Simulation summary

At the r2SCAN on HSE06 geometries level, an Ag interstitial defect in quartz (silica) (P3221) (charge 0, spin 1/2, about C2 symmetry, nucleus: O with 2 Si at 1.62 Å, 4.57 Å from the atom with the most spin, mean of 2 alike) (remark: this charge is never the stable one) shows an e²qQ/h for ¹⁷O of -4.57 MHz and an integrated spin magnetization in the atom's Voronoi volume of 0.007 electrons.

According to r2SCAN on HSE06 geometries, Ni replacing Hf in monoclinic hafnium oxide (charge -2, spin 1, about C1 symmetry, nucleus: O with 1 Ni at 1.97 Å and 2 Hf at 1.97 to 2.06 Å, 1.97 Å from the atom with the most spin) has an e²qQ/h for ¹⁷O of -1.14 MHz and an integrated spin magnetization in the atom's Voronoi volume of 0.058 electrons.